| Crystal | Symmetry | Case | Theory | Remark | Classical activation energy for hole capture at charge +2, from the CC diagram [eV] | Marcus activation energy for hole capture by the defect in charge state +2 [eV] |
|---|---|---|---|---|---|---|
| monoclinic HfO2 | P21/c | Re on Hf's site, net spin 0 μB at charge +3 and 1 μB at charge +2 | r²SCAN | the host also self-traps holes; such barriers missed their lab check, and real ones can be far lower | 0.00 | 0.00 |